With binary-encounter-Bethe (BEB) theory on Hartree-Fock orbitals with an ωB97M-V threshold, we obtain for gaseous thd (name: the neutral radical of the 2,2,6,6-tetramethyl-3,5-heptanedionato ligand) (remark: not checked against measurements) a position of the maximum in the electron ionisation cross-section of 82 eV.

With binary-encounter-Bethe (BEB) theory on Hartree-Fock orbitals with an ωB97M-V threshold, we obtain for gaseous SnOCl (name: chlorooxotin) (remark: not checked against measurements) a position of the maximum in the electron ionisation cross-section of 70 eV.

Calculations on gaseous (CF3CO)2O (name: trifluoroacetic anhydride) with binary-encounter-Bethe (BEB) theory on Hartree-Fock orbitals with an ωB97M-V threshold (remark: not checked against measurements) yield a position of the maximum in the electron ionisation cross-section of 121 eV.

Calculations on gaseous C2H3 (name: vinyl radical) with binary-encounter-Bethe (BEB) theory on Hartree-Fock orbitals with an ωB97M-V threshold (remark: not checked against measurements) yield a position of the maximum in the electron ionisation cross-section of 70 eV.

Calculations on gaseous C6H5F (name: fluorobenzene) with binary-encounter-Bethe (BEB) theory on Hartree-Fock orbitals with an ωB97M-V threshold (remark: not checked against measurements) yield a position of the maximum in the electron ionisation cross-section of 82 eV.

With binary-encounter-Bethe (BEB) theory on Hartree-Fock orbitals with an ωB97M-V threshold, we obtain for gaseous SnO (name: tin monoxide) (remark: not checked against measurements; its ionization threshold is unsure) a position of the maximum in the electron ionisation cross-section of 67 eV.

With binary-encounter-Bethe (BEB) theory on Hartree-Fock orbitals with an ωB97M-V threshold, we obtain for gaseous HMe-amd (name: N,N'-dimethylacetamidine) (remark: not checked against measurements) a position of the maximum in the electron ionisation cross-section of 78 eV.

With binary-encounter-Bethe (BEB) theory on Hartree-Fock orbitals with an ωB97M-V threshold, we obtain for gaseous AcOtBu (name: tert-butyl acetate) (remark: not checked against measurements) a position of the maximum in the electron ionisation cross-section of 84 eV.